Calculated properties

[DFT (LDA)] Bi2Sb2S3Te3 (Cm), -1% biaxial strain in the (010) plane (remark: doubtful: the gap is so narrow that the bands may be inverted): direction-averaged hole mass m_h (harmonic mean) = 0.128 mₑ
[SevenNet-0 (machine-learned potential)] PdNi3Si8 (Cmmm): bulk modulus K = 138 GPa
[DFT-PBEsol] tungsten diselenide (WSe2), two-dimensional structure: average in-plane Young's modulus of the sheet = 125.7 N/m
[WC] TiPtNi2Si8 (Cmmm): calculated E_gap = 0.00 eV
[DFT (LDA)] Pb2BiTaO6 (Amm2), +2.4% biaxial strain in the (001) plane: direction-averaged hole mass m_h (harmonic mean) = 0.616 mₑ
[DFT-PBE] TaSTe, two-dimensional structure: lattice constant a = 3.540 Å, mean nearest-neighbour distance = 2.590 Å, vertical distance between the top and bottom atoms = 3.337 Å, min. Ta–1NN distance = 2.477 Å, longest Ta bond length in the first coordination shell = 2.477 Å
[PET-OMAD-S (machine-learned potential)] InGaSe2 (I4/mcm), +2.4% uniaxial strain along [100]: volume = 24.9 Å3/atom
[GW (G0W0 from PBE)] cubic lithium bismuthide, +2.4% biaxial strain in the (001) plane, other dimensions held: calculated E_gap = 0.82 eV [experiment: unstrained Li3Bi (Fm-3m): band gap 0.7 eV (thermal gap)]
[PET-OMAD-S (machine-learned potential)] In2Ga3AsN6 (P3m1): isotropic shear modulus μ (Hill approximation) = 45.12 GPa, VRH-averaged elastic modulus E = 122.4 GPa, elastic stiffness coefficient c11 = 200.3 GPa, elastic stiffness coefficient c12 = 141.7 GPa, elastic stiffness coefficient c13 = 85.28 GPa, elastic stiffness coefficient c33 = 250.9 GPa
[MS2] AlB2-type hafnium diboride (P6/mmm): electronic DOS in a window of about ±0.2 eV centered on the Fermi energy = 0.097 states/eV per atom
[MACE-MPA-0+D3(BJ) (machine-learned potential)] elpasolite Cs2LiLaCl6 (Fm-3m): volume = 30.3 Å3/atom
[rev-vdW-DF2] germanium diselenide (GeSe2) (P-3m1): electronic DOS in a window of about ±0.2 eV centered on the Fermi energy = 0.318 states/eV per atom, average v_F = 3.345 10⁵ m/s